First-principles data

Q: What does transition-state theory on ωB97M-V//r2SCAN+rVV10 give for the reaction Ru(chd)(CO)3 → Ru(chd)(CO)2* + CO (Ru(chd)(CO)3 = tricarbonyl(1,3-cyclohexadiene)ruthenium) on amorphous SiO2 with 4.1 OH/nm² (at a gas pressure of 10 Pa, in a 1.45 nm² simulation cell) (remark: r2SCAN+rVV10 missed its lab check on sticking probabilities; a lower path may exist; one patch of a glass that a learned potential made; the slab has a lower form; with estimated vibrations)?
A: The Arrhenius Ea of the reaction from the adsorbed state at 250 °C is 1.53 eV, the lg(k/s⁻¹) for the reaction starting from the adsorbed state, 250 °C is 0.1, the log10 kr (reverse reaction, kr in s⁻¹) at 250 °C is 11.0 and the log10 of the probability of reaction per gas-surface collision at 250 °C is -10.7.